{"compound": "bare RuAl(110)", "system": "F atom (bonded to Al and Ru of the surface) of reacted ClF3 (split into Cl (on Al and Ru), F (on Al and Ru) and 2 × F (on Al)), coverage 1.00 per nm²", "method": "PBEsol ΔSCF on r2SCAN+rVV10 geometries", "remark": "not checked against measurements; other products may be lower", "F 1s core-electron binding energy (CEBE) shift, with the work function of the surface without adsorbate added, vs. the mean CEBE of the inequivalent F atoms attached to Cl in an isolated ClF3 molecule [eV]": -4.15}
{"compound": "gaseous SnMe2Br", "system": "name: bromodimethyltin", "method": "binary-encounter-Bethe (BEB) theory on Hartree-Fock orbitals with an ωB97M-V threshold", "remark": "not checked against measurements", "electron-impact TICS at 8 eV [Å²]": 0.0253, "electron-impact TICS at 10 eV [Å²]": 0.373, "electron-impact TICS at 12 eV [Å²]": 1.15, "electron-impact TICS at 15 eV [Å²]": 3.06, "electron-impact TICS at 20 eV [Å²]": 6.53, "electron-impact TICS at 30 eV [Å²]": 10.9}
{"compound": "the aqueous cleavage of the Si-O bond of SiF3-OB(OH)2 (a cluster model of borosilicate glass) by HF with H3O⁺", "system": "3 further explicit waters, etchant at 1 mol/L, its parts already together, an alternative to the lowest path found, associative path", "method": "r2SCAN-D4/SMD//B3LYP-D4", "remark": "this method missed its lab check", "Gibbs energy of activation at 25 °C taken as the largest increase from the reactants or any preceding minimum [kJ mol⁻¹]": 42.2}
{"compound": "Ca/Si co-doped rocksalt Al0.67Sc0.33N with 4.17% Ca and 4.17% Si on the cation sites", "system": "stress-free, Al28Sc16Si2Ca2N48 SQS supercell, one configuration", "method": "DFT-LDA", "remark": "not checked against measurements", "cell parameter a [Å]": 4.206}
{"compound": "corundum (aluminium oxide)", "system": "C interstitial defect (C_i), charge +1, spin 1/2, about C1 symmetry, nucleus: O with 4 Al at 1.86 to 1.91 Å, 2.36 Å from the atom with the most spin", "method": "r2SCAN on HSE06 geometries", "remark": "this charge is never the stable one; in a test radical the isotropic part was over 25% off the all-electron value", "¹⁷O Fermi contact term [MHz]": -14.0, "¹⁷O axial hyperfine parameter b with A∥ = a + 2b [MHz]": -3.91}
{"compound": "gaseous [W(OH)5]2", "method": "PBE0-D3(BJ)", "remark": "a ground state's spin is unsure", "electric dipole moment [D]": 0.75, "HOMO eigenvalue [eV]": -5.59, "calculated HOMO–LUMO gap [eV]": 3.51, "E_ZPVE [kJ mol⁻¹]": 372.3, "molar entropy under standard conditions of pressure, 298 K [J/(mol K)]": 581, "ω of the strongest IR band (harmonic) [cm^-1]": 610}
{"compound": "Na + P system (two neutral atoms in free space)", "system": "Φ = V/VC, with VC the bare-nucleus Coulomb repulsion, lowest electronic state found", "method": "scalar-relativistic r2SCAN", "remark": "not checked against measurements", "screening function at an interatomic distance of 1.4 Å": 0.00604, "screening function at an interatomic distance of 1.5 Å": 0.00480, "screening function at an interatomic distance of 1.6 Å": 0.00370, "screening function at an interatomic distance of 1.8 Å": 0.00171, "screening function at an interatomic distance of 2 Å": 0.000416, "screening function at an interatomic distance of 2.2 Å": -0.000614}
{"compound": "magnesium- and hafnium-codoped wurtzite GaN, with 16.7% and 16.7% of cation sites occupied, respectively", "system": "0 GPa, Ga32Mg8Hf8N48 quasirandom supercell, single configuration, one polar domain", "method": "DFT-LDA", "remark": "the same calculation in r2SCAN+rVV10 missed its lab check", "piezoelectric tensor component d33 [pm/V]": 10.8, "piezoelectric tensor component d31 [pm/V]": -4.2, "piezoelectric tensor component d15 [pm/V]": -3.9, "d33,f of a substrate-clamped film along the c axis [pm/V]": 6.86}
{"compound": "CH2NHC* dissociation to CHNHC* + H* at the (111) surface of nickel", "method": "harmonic transition-state theory on RPBE//rev-vdW-DF2", "log₁₀ of the forward rate constant kf (s⁻¹) at 200 °C": 5.6, "log₁₀ of the forward rate constant kf (s⁻¹) at 300 °C": 6.9, "log₁₀ of the forward rate constant kf (s⁻¹) at 400 °C": 7.9, "log10 of the reverse rate constant in s⁻¹ at 300 °C, per site at unit coverages": 7.8}
{"compound": "a shorted capacitor of wurtzite AlN (0001) between Rh(110) electrodes", "system": "8 cation planes thick, fcc Rh strained to fit the film, abrupt single-domain model", "method": "r2SCAN+rVV10", "remark": "not checked against measurements", "out-of-plane E-field in the film (negative if depolarizing) [MV/cm]": -6.1}
{"compound": "TiO2:Al,Ta (rutile, 1 Al_Ti + 1 Ta_Ti in 8 f.u.)", "system": "most stable configuration found, (110)-oriented film coherently strained on IrO2, Cm symmetry, ideal rutile axes with a ≤ b", "method": "DFT (PBEsol)", "remark": "the same calculation in r2SCAN+rVV10 missed its lab check; for one orientation of the dopants; the cell is polar, so this may be a frozen ferroelectric's response; r2SCAN+rVV10 missed a lab check of how strain shifts anatase's soft mode; undoped rutile TiO2 comes out much too soft", "polar soft-mode frequency ωSM along a [cm^-1]": 21, "wavenumber of the soft transverse optical phonon polarised along b [cm^-1]": 21, "soft-mode frequency ωs in the c direction [cm^-1]": 62, "soft-mode share of the a-axis lattice permittivity": 0.59, "relative weight of the soft mode in the phonon part of the permittivity (E ∥ b)": 0.59, "soft-mode share of the c-axis lattice permittivity": 0.46}
{"compound": "Hf2PdSb3", "space_group": "P-4m2", "system": "r2SCAN-relaxed structure", "method": "DFT (PBEsol)", "a-axis ρ₀λ figure of merit in the constant-mean-free-path approximation [×10⁻¹⁶ Ω m²]": 14.9, "ρ₀λ product along c (constant mean free path approximation) [×10⁻¹⁶ Ω m²]": 48.4, "resistivity-mean free path product ρλ in the constant-λ approximation (from the orientationally averaged conductivity) [×10⁻¹⁶ Ω m²]": 19.4}
{"compound": "the gas-phase dissociative ionization e⁻ + InEt(hmds) → InEt⁺ + hmds + 2 e⁻", "system": "hmds: bis(trimethylsilyl)amido", "method": "B2GP-PLYP-D3(BJ)//ωB97X-D3(BJ)", "remark": "not checked against measurements", "thermochemical onset at 0 K [eV]": 9.10}
{"compound": "bare Si(100), with buckled dimers (p(2×2))", "system": "one impact of a neutral 35 eV Ar atom, incident along the normal, on a line that passes 1.79 Å from Si at the top and 0.84 Å from Si 1.4 Å below the top, slab at 0 K, depths below the host's highest atom, negative above it", "method": "r2SCAN molecular dynamics", "remark": "one trajectory, not a mean", "projectile kinetic energy Ek at time 31.9 fs [eV]": 18.88, "projectile kinetic energy Ek at time 33.2 fs [eV]": 17.51, "projectile kinetic energy Ek at time 81.6 fs [eV]": 1.64, "projectile kinetic energy Ek at time 210.7 fs [eV]": 1.42, "projectile kinetic energy Ek at time 303.7 fs [eV]": 1.73, "projectile kinetic energy Ek at time 387.7 fs [eV]": 1.75}
{"compound": "gaseous TiH2F2", "system": "name: difluorodihydridotitanium", "method": "ωB97M-V without VV10//ωB97X-D3(BJ)", "μ [D]": 0.47}
{"compound": "W(OH)⁺ + Cl + 2e⁻ channel in electron ionization of gaseous WCl(OH)", "method": "PBE0-D3(BJ)//ωB97X-D3(BJ)", "remark": "not checked against measurements; a ground state's spin is unsure", "thermochemical onset at 0 K [eV]": 11.99}
{"compound": "amorphous In-Ga-Zn-O (In:Ga:Zn = 2:1:3)", "system": "H atom (neighbours Ga at 1.61 Å (which has 3 O), In at 2.04 Å (5 O); nearest O at 2.56 and 2.68 Å; H at 2.19 Å) at an O vacancy holding two H (charge 0; as two H on metals; the missing O was bonded to 1 In, 1 Ga and 2 Zn; nearest metals Ga at 1.9 Å, Zn at 2.1 Å, Zn at 2.1 Å, In at 2.4 Å and Zn at 3.3 Å)", "method": "LAK on r2SCAN geometries", "remark": "such values missed their lab check, which had only other elements; a learned potential made the glass", "²H quadrupolar coupling constant (C_Q) [MHz]": 0.092, "EFG asymmetry parameter η": 0.03}
{"compound": "S + Sr system (two neutral atoms in free space)", "system": "lowest-energy spin-unrestricted solution found", "method": "scalar-relativistic LDA", "remark": "unlike r2SCAN's", "number of excess majority-spin electrons at a distance of 1.2 Å": 0.00, "number of excess majority-spin electrons at a distance of 1.4 Å": 0.00}
{"compound": "[Mn(H2PO4)(H2O)5]⁺(aq)", "system": "octahedral, sextet, ligand bound by 1 phosphoryl O, protonated at phosphoryl O ×2; ligand, in any protonation state: phosphate", "method": "B3LYP-D4/C-PCM with 12 explicit outer waters", "mean manganese–phosphoryl oxygen bond length [Å]": 2.148, "d_avg(Mn–OH₂) [Å]": 2.242, "number of solute–H···OH₂ hydrogen bonds to the outer waters": 10, "number of HOH···solute hydrogen bonds from the outer waters": 6}
{"compound": "GaN(10-10) fully covered with Ga–NH2 and N–H groups (one adsorbate per top-layer Ga or N)", "system": "band of the symmetric N-H stretch of weakly hydrogen-bonded NH2 bonded to Ga (6 modes per cell), computational cell 1.0 nm² in area", "method": "DFT (PBEsol)", "d_avg of the bonds involved in the stretching mode [Å]": 1.032}
{"compound": "Y-doped monoclinic ZrO2 (P21/c) with Y on 6.25% of cation sites and charge-compensating vacancies on 1.56% of O sites", "system": "coherent with the (111) plane of the polar phase at +3% biaxial strain, in its own most stable orientation, one SQS supercell (Zr30Y2O63)", "method": "r2SCAN+rVV10", "remark": "not checked against measurements", "short lattice constant of the pseudocubic cell [Å]": 5.030, "second-longest pseudocubic lattice parameter [Å]": 5.183, "long-axis lattice parameter of the pseudocubic cell [Å]": 5.367}
{"compound": "a-SiO2 (4.1 OH/nm²)", "system": "band of the O-H stretch of hydrogen-bonded OH bonded to Si (the higher in wavenumber of 2 such; one mode per cell) at the reacting site before the step O-H* + O-SiCl3* → (O)2SiCl2* + HCl (earlier: SiCl4 binds at O-H and loses Cl as HCl), computational cell 1.5 nm² in area", "method": "DFT (PBEsol)", "remark": "not checked against measurements; one small patch, and a learned potential made the glass; rough, from few k-points", "in-plane IR intensity per cell (x + y) [km/mol]": 470}
{"compound": "bare W(110)", "system": "reaction Hf(OiPr)4 → C12H27HfO4* + H* (by C-H scission; Hf(OiPr)4 = tetraisopropoxohafnium), 1.48 nm² cell", "method": "r2SCAN+rVV10", "C–H separation at the saddle point for the bond that breaks [Å]": 1.47, "lower bound on the imaginary frequency along the reaction coordinate at the transition state [cm^-1]": 1146, "zero-point energy difference between the transition state and the separated reactants [eV]": -0.18}
{"compound": "gaseous SeMe(SH)", "system": "name: methyl(sulfanyl)selenium", "method": "ωB97M-V without VV10//ωB97X-D3(BJ)", "μ [D]": 1.64}
{"compound": "organosilicate glass (SiCOH) with one methyl group to each Si (modelled as Si22C22O33H66)", "system": "one NH3 molecule, at one cell's bottleneck, centred 1.79 Å from the nearest atom of the undisturbed glass, closest contact H to H 2.21 Å", "method": "r2SCAN on r2SCAN+rVV10 geometries", "remark": "not checked against measurements; the glass is a bond-switching model; what the saddle joins is unconfirmed; the barrier is only a lower bound for its path; a lower path may be missing", "permeation activation energy EP (maximum along the most favorable pathway through the glass, measured from the free gas) [eV]": 0.20, "ETS − E_min for diffusion (TS: highest point of the easiest path through the glass, min: lowest-energy site) [eV]": 0.47}
{"compound": "a shorted capacitor of polar (Pca21) Hf0.5Zr0.5O2 (111) between Ru(0001) electrodes", "system": "6 cation planes thick, ordered alloy, hcp Ru strained to fit the film, abrupt single-domain model, polarization counted from cubic fluorite, with Ta in place of all the outermost cations and 1/2 O added for each outermost cation at its top interface, polarized away from the top interface", "method": "r2SCAN+rVV10", "remark": "the same calculation in HSE06 missed its lab check", "electron Schottky barrier height with polarization pointing away from the interface [eV]": 1.20, "EC − EF at the interface that the polarisation points towards [eV]": 2.06, "hole Schottky barrier height with polarization pointing away from the interface [eV]": 3.40, "p-type Schottky barrier with polarisation pointing towards the interface [eV]": 2.54}
{"compound": "Si dangling bond (backed by two O and one Ge) near the interface of SiO2 on Ge(001)", "system": "1.1 Å into the amorphous SiO2 from interface 2, total charge 0, reaction: Si• + H2O → Si-OH + H", "method": "HISS", "remark": "one path at one site in one model; the bonds that change differ from those named; the released atom ends up bonded, not free; an end point may not be fully relaxed; more than one step, with one saddle converged; not checked against measurements", "saddle-point energy relative to the neutral dangling bond and H2O at infinite separation [eV]": 0.37}
{"compound": "(1,5-cyclooctadiene)(ethylcyclopentadienyl)iridium adsorbed on bare Cu(111)", "system": "not dissociated, surface concentration 0.67E14 cm-2", "method": "vdW-DF2", "remark": "the same calculation in r2SCAN+rVV10 missed its lab check", "adsorption energy, defined as E(adsorbate/surface) − E(surface) − E(free adsorbate) [eV]": -0.75}
{"compound": "zinc monoxide", "system": "Cu–vacancy complex (Cu_Zn–Va_O), ground-state configuration in each charge state", "method": "HSE06 hybrid DFT", "remark": "not checked against measurements", "ε(2+/+) − Ev [eV]": 1.62, "dε(+2/+1)/dP, referenced to the VBM [meV/GPa]": -13, "pressure coefficient of EC − ε(+2/+1) [meV/GPa]": 29}
{"compound": "dissociation of adsorbed NH2 into NH* and H* on Si-terminated NiSi2(111)", "method": "r2SCAN+rVV10//rev-vdW-DF2", "remark": "not checked against measurements", "energy change of the surface reaction, each species adsorbed on its own [eV]": 1.06}
{"compound": "gaseous Ga(allyl)Me2⁺", "system": "doublet, cation of: (allyl)dimethylgallium", "method": "ωB97X-D3(BJ)", "minimum Ga–C distance between central atom and ligand [Å]": 1.925, "longest Ga(center)–C(ligand) distance [Å]": 2.635, "C–Ga–C valence angle [degrees]": 151, "smallest C-Ga-allyl angle [degrees]": 103, "largest C-Ga-allyl angle [degrees]": 106}
{"compound": "HfO2 on (001) silicon", "system": "O atom (bonded to 1 H at 0.96 Å and 3 Hf at 2.13 to 2.64 Å; bonded to the added H; 2.9 Å into the amorphous HfO2 from the interface) at interstitial H (charge +1; 2.2 Å into the amorphous HfO2 from the interface) in a stack", "method": "PBEsol ΔSCF on HSE06 geometries", "remark": "atoms' shifts narrowly missed their lab check; one small model of the interface", "O 1s binding energy shift with respect to the same atom without the defect [eV]": 2.28, "O 1s ΔBE, initial-state part (with defect minus without, same atom) [eV]": 1.59, "O 1s chemical shift due to final-state effects, relative to the same atom in the defect-free system [eV]": 0.69}